DFT results

ScSbSe3 (#62)
functional: r²SCAN+D4
crystal density: 5.08 g cm⁻³

Sb4O5F2 (#14)
functional: r²SCAN+D4
crystal density: 5.08 g cm⁻³
energy relative to competing phases: 39 meV/atom